## a Si vacancy near the interface of SiO2 on relaxed Si0.25Ge0.75(001), 2.4 Å into the Si0.25Ge0.75 from interface 1, at a site bonded to 2 Ge + 2 Si
HSE06 results
remark: one site in one model; the defect moves or rebonds away from this site; includes a wider rearrangement of the stack; its rebonding leaves an atom further out short of a bond; not converged with the cell's size; this method missed its lab check; includes rebonding
position of the vertical -3 → -2 level above the top of the valence band of Si0.25Ge0.75: 0.58 eV
mass-weighted displacement ΔQ between charge states -2 and -3: 30.8 amu^½ Å